[scalar-relativistic r2SCAN] Se–Pt pair (neutral atoms, isolated), lowest state found, E_int/V_nn, with V_nn the nuclear repulsion energy (remark: not checked against measurements): Coulomb screening function at an internuclear distance of 0.35 Å = 0.0832, Coulomb screening function at an internuclear distance of 0.4 Å = 0.0653, Coulomb screening function at an internuclear distance of 0.45 Å = 0.0518, Coulomb screening function at an internuclear distance of 0.5 Å = 0.0411, Coulomb screening function at an internuclear distance of 0.6 Å = 0.0258, Coulomb screening function at an internuclear distance of 0.7 Å = 0.0170
[scalar-relativistic r2SCAN] K–Nb pair (neutral atoms, isolated), lowest state found, E_int/V_nn, with V_nn the nuclear repulsion energy (remark: not checked against measurements): Coulomb screening function at an internuclear distance of 1.2 Å = 0.00613, Coulomb screening function at an internuclear distance of 1.3 Å = 0.00448, Coulomb screening function at an internuclear distance of 1.4 Å = 0.00327, Coulomb screening function at an internuclear distance of 1.5 Å = 0.00237, Coulomb screening function at an internuclear distance of 1.6 Å = 0.00169, Coulomb screening function at an internuclear distance of 1.8 Å = 0.000848
[scalar-relativistic r2SCAN] an isolated pair of neutral Cl and Ar atoms, lowest electronic state found, the interaction energy over the bare nuclei's repulsion (remark: not checked against measurements): Coulomb screening function at an internuclear distance of 0.45 Å = 0.100, Coulomb screening function at an internuclear distance of 0.5 Å = 0.0842, Coulomb screening function at an internuclear distance of 0.6 Å = 0.0620, Coulomb screening function at an internuclear distance of 0.7 Å = 0.0477, Coulomb screening function at an internuclear distance of 0.8 Å = 0.0369, Coulomb screening function at an internuclear distance of 0.9 Å = 0.0272
[scalar-relativistic r2SCAN] Rb–In pair (neutral atoms, isolated), lowest state found, E_int/V_nn, with V_nn the nuclear repulsion energy (remark: not checked against measurements): Coulomb screening function at an internuclear distance of 0.7 Å = 0.0246, Coulomb screening function at an internuclear distance of 0.8 Å = 0.0171, Coulomb screening function at an internuclear distance of 0.9 Å = 0.0118, Coulomb screening function at an internuclear distance of 1 Å = 0.00834, Coulomb screening function at an internuclear distance of 1.1 Å = 0.00602, Coulomb screening function at an internuclear distance of 1.2 Å = 0.00444